Computed values

compound & symmetry & functional & shear modulus μ [GPa] & elastic modulus (E) [GPa] & observed \\
\hline
Sc2TlC & P63/mmc, no. 194 & r²SCAN & 59 & 146 & - \\
AgCuIn2S4 & I-4, no. 82 & r²SCAN & 20 & 55 & - \\
ditungsten nitride & I41/amd, no. 141 & r²SCAN+rVV10 & 113 & 309 & W2N (fcc, Fm-3m): Young's modulus = 295 GPa (film, 298 K, nanoindentation) \\
Cu3Ga & P63/mmc, no. 194 & r²SCAN+rVV10 & 54 & 146 & - \\